formula; symmetry; system; functional; atomic volume [Å³/atom]
monoclinic Hf₂PNS; #11; -; r2SCAN+rVV10; 17
orthorhombic BeCdO₂; #29; non-spin-polarized; r2SCAN meta-GGA; 10